[rev-vdW-DF2] amorphous Si3N4 with surface NH2 (4.3 nm⁻²) and NH (4.3 nm⁻²), band of the C-H stretch of CH3 bonded to N (the highest in wavenumber of 3 such; 2 modes per cell) at the reacting site after the step N-H* + Hf(NMe2)4 → N-Hf(NMe2)3* + HNMe2, lateral cell size 1.2 nm² (remark: one small patch, and a learned potential made the glass; the product may have lower forms): mean length of the bonds involved in the stretch = 1.102 Å
[CCSD(T)//ωB97X-D3(BJ)] gas-phase ion-pair formation e⁻ + SeCl(NHtBu) → SeCl⁻ + NHtBu⁺ (rearranged) + e⁻ (remark: not checked against measurements): minimum energy thermochemically required for the reaction at 0 K = 5.18 eV
[r2SCAN+rVV10] monoclinic (P21/c) Hf0.5Zr0.5O2 with Al on 6.25% of the cation sites and Ta on 6.25% of the cation sites, clamped to the polar phase's (001) plane at 0% biaxial strain, in its own lowest orientation, one quasi-random Hf14Zr14Al2Ta2O64 cell (remark: not checked against measurements): direction-averaged clamped-strain static permittivity = 19.3, static permittivity normal to the film at fixed strain, with its long axis along the film's normal and its twofold axis in the film's plane = 16.1, mean electronic dielectric constant = 4.75, lowest eigenvalue of the clamped static dielectric tensor = 15.9, intermediate principal static κ at fixed strain = 20.9, ε_max^S (static, largest principal value) = 21.2
[RPBE ΔSCF on r2SCAN+rVV10 geometries] Ru(0001) with a quarter monolayer of atomic oxygen adsorbed at hcp hollows in a (2×2) arrangement, N atom (bonded to 2 C and Si) of intact adsorbed SiH2(NEt2)2, areal coverage of 0.57 per square nanometer (remark: its lab check passed, but had no case like this; partly dissociated, with a bond stretched by over 18%; at best metastable, as a reacted form is lower; a bond of the surface opens): BE(N 1s) relative to the Fermi edge with single-line experimental calibration = 398.14 eV
[r²SCAN] hafnium-doped GeO2 in the rutile (P42/mnm) structure (Hf on 2.08% of Ge sites, 7.5×10²⁰ Hf atoms per cm³), periodically doped with neutral impurities, r2SCAN cell parameters from before doping, excluding SOC (remark: not checked against measurements): zone-folding-corrected conduction-band group velocity relative to the undoped band's, at the Fermi level that one electron per dopant would give = 0.99, Bloch character of the unfolded conduction band at the filling level for one electron per dopant atom = 97 %, Hf-derived fraction of the conduction band (CB) at the nominal Fermi level for one electron per impurity = 0.2 %, host CB weight on the substitution site before doping (at EF for one electron per dopant) = 1.2 %
[rev-vdW-DF2] reaction TiCpCl3* + Si* → TiCpCl2* + SiCl* on Si/Ti-terminated Ti5Si3(0001) (remark: this method puts whole depositions too far uphill; the program warned about an electronic state; an adsorbate's ring lies on the surface, and has nearly left its metal): reaction energy with each species adsorbed separately = -1.16 eV
[DD-PBE0 on HSE06 geometries] ordered Hf0.5Zr0.5O2 (Pc), complex formed by an oxygen-site vacancy and substitutional lanthanum on the hafnium site, polar orthorhombic phase, Hf and Zr in alternate (001) planes, charge +2, spin 1/2, on the O site with 2 Hf and 1 Zr at a mean 2.11 Å, about C1 symmetry, nucleus: Zr with 7 O at 2.03 to 2.28 Å, 2.28 Å from the atom with the most spin (remark: the defect's images may have set the spin's place; the isotropic part lacks core polarization): Zr-91 spin-dipolar hyperfine constant A_dip (A∥ = A_iso + 2A_dip) = -0.55 MHz
[ωB97M-V/C-PCM//B3LYP-D4] aqueous scission of the gallium–oxygen bond in GaCl2(H2O)-OGa(OH)2(H2O) (a molecular model for Ga2O3) by HF in the presence of H3O⁺, 3 extra explicit H2O, [preassociated etchant] = 1 M, via initial coordination of the entering group to the metal (remark: this method missed its lab check; includes the metal's uptake of water; the metal may hold too few waters; forms with a further bridge, which can be much lower, were left out): Gibbs energy change ΔG for forming the prereaction complex from the separated reactants at 25 °C = -47.4 kJ mol⁻¹, G(TS1) − G(separated reactants) for Ga–F formation at 25 °C = -37.5 kJ mol⁻¹, Gibbs free energy of the intermediate (bond intact, new non-water ligand on the metal) relative to the separated reactants at 25 °C = -61.9 kJ mol⁻¹, Gibbs energy ΔG of the post-reactive complex relative to the reactants at infinite separation (25 °C) = -52.5 kJ mol⁻¹
[r2SCAN+rVV10] clean SnO2(110) (rutile), top Sn atom (originally bonded to 5 O) carrying 1 SCH3 (the surface has 1 H on its O atoms), lateral cell area of 1.29 nm² (remark: sensitive to the slab's thickness): atomic charge of Sn from Bader analysis = 2.40 e, Σq_Bader over the ligands = -0.39 e, displacement of the Sn atom away from the surface = 0.23 Å, shortest bond distance from the Sn atom to the surface = 2.08 Å, CN of Sn to the surface (remaining bonds, excluding ligands) = 5
[DD-PBE0 on HSE06 geometries] alpha-Al2O3, complex formed by substitutional gallium on the aluminum site and substitutional carbon on the aluminum site, +2 charge state, S = 1/2, symmetry close to C1: summed spin population Σρ(Al) = -0.02 electrons, summed spin population Σρ(C) = 0.00 electrons, summed spin population Σρ(Ga) = 0.00 electrons, summed spin population Σρ(O) = 1.02 electrons
[HSE06] DB_In (back bonds to 2 As + 1 O) near the HfO2/InAs interface on the In-terminated (001) face of InAs, 0.2 Å below interface 1 on the InAs side, top HfO2/cation-terminated InAs(001) interface (remark: one site in one model; one charge is only metastable; this method failed its lab check on Si and SiC): (+1/-1) charge transition level above the a-HfO2 VBM = 3.46 eV, CTL (+1/-1) depth below the a-HfO2 CBM = 2.10 eV, EC − Et (0/-1, InAs) = -0.74 eV, (0/-1) charge transition level above the a-HfO2 VBM = 3.45 eV, CTL (0/-1) depth below the a-HfO2 CBM = 2.10 eV
[HSE06 + one-dimensional multiphonon theory] c-Si, complex formed by a substitutional nitrogen dopant and a substitutional germanium dopant, spin magnetic moments of 0 and 1 μB in charge states +1 and 0, respectively (remark: the carrier changes its orbital on the way; such values missed their lab check badly, and real capture can be far faster): direct multiphonon-emission cross section for valence-band hole capture at 300 K, q = 0 = 5.5e-15 cm², direct multiphonon-emission cross section for valence-band hole capture at 150 K, q = 0 = 4.6e-15 cm², direct multiphonon-emission cross section for valence-band hole capture at 450 K, q = 0 = 6e-15 cm², nonradiative hole capture coefficient at 300 K, direct multiphonon emission, for a centre initially in charge state 0 = 8.6e-08 cm³/s, thermal activation energy of σp near 300 K, hole capture by the defect in charge state 0 = 0.01 eV
[r2SCAN with a full core hole] amorphous In-Ga-Zn-O (In:Ga:Zn = 2:3:1), O atom (of those within 4 Å) whose 1s level changes most at an O vacancy (charge 0) (remark: such values missed their lab check; a learned potential made the glass; some sites may ionize in a larger cell; some sites include a lasting rearrangement of the glass): photon energy at which the O K-edge absorption cross-section rises to 0.25 Mb (mean of 32 sites, 1 eV broadening, calibrated on the experimental ZnO peak) = 531.83 eV, lowest O K-edge XAS onset energy among 32 sites (at a cross section of 0.25 Mb, broadened by 1 eV, aligned to the experimental ZnO peak) = 530.68 eV, max E_onset of the O K edge (32 sites, σ_abs = 0.25 Mb, broadening 1 eV, aligned to exp. ZnO peak) = 533.31 eV, 1σ scatter of the O K-edge XAS onset over 32 sites = 0.62 eV, ⟨E_onset⟩ of O K-edge XAS over the 6 sites bound to 2 In and 1 Ga (σ = 0.25 Mb, 1 eV smearing, energy scale set by the measured ZnO peak) = 531.53 eV, mean O K-edge absorption onset over the 3 sites bonded to 2 In, 1 Ga and 1 Zn (cross-section threshold 0.25 Mb, 1 eV broadening, calibrated to the measured ZnO peak) = 532.21 eV
[PBEsol ΔSCF on r2SCAN+rVV10 geometries] Ge(100)-(2×1), with one OH and one H on each dimer, and every OH on the same side of the row, C atom (in C2H5; bonded to 2 H and C, and to Ge of the surface) of reacted ZnEt2 (split into C2H6OZn (with OH from the slab, on O) and C2H5 (on Ge)), coverage 0.78 per nm² (remark: its lab check passed, but had no case like this; other products may be lower): C 1s binding energy (referenced to the vacuum level of the adsorbate-free surface, calibrated to one measured line) = 288.73 eV
[r2SCAN+rVV10] polar orthorhombic (Pca21) HfO2 with Pr on 6.25% of the cation sites and compensating vacancies on 1.56% of the O sites, fully relaxed at zero stress, one Hf30Pr2O63 special quasirandom structure, uniform switching path that exchanges the polar and spacer layers (remark: this method missed its lab check; another path to the same state is lower; real films switch at far lower fields): Ec,int from the path's maximum slope, forward direction = 15.6 MV/cm, intrinsic coercive field from the maximum slope of the switching path, backward = 12.0 MV/cm
[r2SCAN+rVV10//rev-vdW-DF2] IrO(hfac)* -> Ir(hfac)* + O* on the Ir(100) surface, hfac: hexafluoroacetylacetonate (remark: this method puts whole depositions too far uphill): reaction energy with each species adsorbed separately = -0.14 eV
[HSE06] cubic In2O3, substitutional vanadium on the indium site, charge 0, spin 1, on the In site with 6 O at a mean 2.19 Å, about C2 symmetry, nucleus: In with 6 O at 2.16 to 2.21 Å, 3.34 Å from the atom with the most spin, mean of 2 alike (remark: the isotropic part lacks core polarization): indium-115 isotropic HFC constant = 52.8 MHz, anisotropic ¹¹⁵In hyperfine interaction constant b (A∥ = a + 2b) = 0.88 MHz
[HSE06] orthorhombic ZrO2 (Pca2_1), substitutional potassium on the zirconium site (remark: the host's gap may be too narrow): ε(3+/+) − Ev = 0.89 eV, Ec − ε(3+/+) = 4.64 eV, ε(+/−) − Ev = 1.18 eV, Ec − ε(+/−) = 4.34 eV
[HSE06] tetragonal P42/nmc HfO2 with Sr and Ta substituting 3.12% and 6.25% of the cations, respectively, stress-free, Hf29Ta2SrO64 SQS supercell, one configuration (remark: not checked against measurements; the tetragonal cell is distorted, and is tetragonal only on average): shortest cell edge in the pseudocubic setting = 5.095 Å, second-longest pseudocubic lattice parameter = 5.098 Å, longest edge of the pseudocubic cell = 5.158 Å
[HSE06//r2SCAN+rVV10] α-quartz SiO2(10-10) with 7.6 vicinal silanols per nm², after adsorbing 3.1 HF per nm², 1.31 nm² cell: highest occupied state of the slab's upper half relative to the vacuum level = -8.84 eV, LUMO energy of the top half of the slab with respect to the vacuum level = -1.10 eV
[r2SCAN molecular dynamics] aminated monoclinic HfO2(001), with 3.8 bridging NH2 and 3.8 bridging OH per nm², then modified (added HCl: 0.9 per nm²), recoil ejection of Cl from the surface, T = 0 K, cell area A = 1.06 nm², E_recoil = 6.103 eV, outward and ⊥ surface, Cl bound to 1 surface Hf, height −0.25 Å relative to the topmost atom, single trajectory: potential energy change at 8.8 fs = 0.41 eV, potential energy change at 19.3 fs = 1.11 eV, potential energy change at 28.3 fs = 1.61 eV, potential energy change at 38.8 fs = 2.07 eV, potential energy change at 50.8 fs = 2.48 eV
[r2SCAN+rVV10//rev-vdW-DF2] the reaction C2H2* → CHC* + H* on Ru/Si-terminated CsCl-type RuSi(110) precovered with 9.3 SiCl per nm², 0.97 nm² cell (remark: the same calculation in rev-vdW-DF2 missed its lab check on clean surfaces' barriers; the surface itself rearranges; the layer rearranges into a lower form than its reference; the layer has a lower arrangement that the search missed): Ea from the adsorbed reactant = 1.51 eV
[rev-vdW-DF2//r2SCAN+rVV10] β-Ga2O3(010), hydroxylated, terminal OH 5.8 nm⁻², bridging OH 5.8 nm⁻², reaction O-InEt2* + H2O → O-InEt(OH)* + C2H6 (co-reactant's ligand exchange; following O-H* + InEt3 → O-InEt2* + C2H6; the grafted In is bonded to one O and two OH of the surface), 1.37 nm² slab cell (remark: r2SCAN+rVV10 missed its lab check on barriers; a higher saddle may lie on the way; a lower path may exist; the saddle covers only a later part of the step): activation barrier from the adsorbed state = 1.00 eV, apparent activation energy (TS relative to the separated reactants) = 0.26 eV
[r2SCAN+rVV10 on r2SCAN geometries] AlN(0001) at an F coverage of 3/4 relative to the outermost Al atoms, recoil ejection of F from the surface, PKA: outermost F with 1 F–Al bond to the surface, direction: outward normal, cell: 1.00 nm², temperature: 0 K (remark: not checked against measurements): unrelaxed removal energy of neutral F (all atoms fixed) = 7.05 eV